formula & space group & system & theory & remark & phonon frequency at 50% cumulative lattice thermal conductivity [THz] & phonon mean-free-path threshold below which 50% of heat conduction occurs [nm] \\
\hline
4H-SiC & P63mc & point defect Pb(Si), polytype 4H, site Si_h, defect charge q = 0, defect conc. 1E20/cm3, temp. 300 K, relaxation-time approx. & HSE06 (partly with r²SCAN force constants) + T-matrix and Boltzmann transport & the same calculation in r2SCAN missed its lab check; from a small supercell, whose images affect the defect strongly & 6.7 & 79 \\